Computed values

We ran r2SCAN with HSE06 band edges on a substitutional cobalt impurity at the zirconium site in t-zirconium oxide (remark: this method missed its lab check on levels) and found that its ZPL (e⁻ capture at q = -1) is 3.21 eV, its Franck–Condon relaxation energy on electron trapping by the -1 charge state is 0.97 eV, its mean phonon energy Eph for capture of an electron by the -1 charge state is 59 meV, its HR factor S, lower limit (e⁻ capture, charge state -1) is 16.5, its classical electron capture barrier for charge state -1 is 1.29 eV and its photoluminescence linewidth at 300 K for recombination of a conduction-band electron with the defect in charge state -1 is 0.63 eV.
When the gas-phase dissociative ionization e⁻ + Ti(NH2)2(NMe2)2 → Ti(NH2)2(NMe2) + NMe2⁺ (rearranged) + 2 e⁻ is calculated with ωB97M-V//ωB97X-D3(BJ) (remark: not checked against measurements), the thermochemical onset at 0 K is 8.85 eV.
We ran rev-vdW-DF2 on the reaction Co(tmeda)Cl2* → Co(CH3N(CH3)CH2CHN(CH3)CH3)Cl2* + H* on Co/Si-terminated CoSi2(110) (tmeda: tetramethylethylenediamine) (remark: this method missed its lab check; a much lower path may exist; further bonds break past the saddle) and found that its Ea from the adsorbed reactant is 1.06 eV and its apparent activation barrier, referenced to the gas-phase reactant is -1.39 eV.
We ran binary-encounter-Bethe (BEB) theory on G0W0 levels//ωB97X-D3(BJ) on gaseous V(O)H3 (name: trihydridooxovanadium) (remark: not checked against measurements) and found that its Maxwellian-averaged ionization rate coefficient at an electron temperature of 2 eV is 9.4e-17 m³/s, its Maxwellian-averaged ionization rate coefficient at an electron temperature of 3 eV is 1e-15 m³/s, its Maxwellian-averaged ionization rate coefficient at an electron temperature of 5 eV is 7.6e-15 m³/s and its Maxwellian-averaged ionization rate coefficient at an electron temperature of 10 eV is 4.3e-14 m³/s.
We ran binary-encounter-Bethe (BEB) theory on G0W0 levels//ωB97X-D3(BJ) on gaseous PCl (name: phosphorus monochloride) (remark: not checked against measurements) and found that its total electron impact ionisation cross-section at 70 eV is 7.18 Å², its total electron impact ionisation cross-section at 100 eV is 6.70 Å², its total electron impact ionisation cross-section at 200 eV is 4.99 Å², its total electron impact ionisation cross-section at 500 eV is 2.78 Å² and its total electron impact ionisation cross-section at 1000 eV is 1.65 Å².
We ran PBEsol on HSE06 geometries on a missing oxygen atom complexed with a substitutional yttrium impurity at the hafnium site in ferroelectric orthorhombic hafnium dioxide (charge +2, spin 1/2, on the O site with 3 Hf at a mean 2.10 Å, about C1 symmetry, nucleus: Hf with 7 O at 2.01 to 2.25 Å, 3.09 Å from the atom with the most spin) (remark: the electron may be partly the host's own; the isotropic part lacks core polarization) and found that its Hf-177 isotropic HFCC is -5.83 MHz and its ¹⁷⁷Hf anisotropic hyperfine parameter b (A∥ = a + 2b) is -0.18 MHz.
When the reaction SiCl4* → SiCl3* + Cl* on Si-terminated PtSi(011) (axes b < a < c) precovered with 3.8 CH3 per nm² (1.58 nm² cell) is calculated with rev-vdW-DF2 (remark: this method missed its lab check on clean surfaces' barriers; the saddle is mainly another motion than the bond's breaking), the Ea from the adsorbed reactant is 0.43 eV and the apparent activation barrier, referenced to the gas-phase reactant is 0.00 eV.
When Cl at the coincidence interface of Ru(0001) with Ti(0001) (one solute atom per 1.01 nm², matched at 16:13 surface cells, rotated by 13.9°, Ti strained by 2.2% and 2.2%) is calculated with r²SCAN (remark: not checked against measurements; an idealized interface, with no sites tried inside the Ti; a lower structure may exist; a lower, rearranged form isn't counted; the conductor would break within itself first), the energy of segregation to the free titanium fracture surface from substitutional solution in bulk ruthenium (negative when exothermic) is -7.63 eV.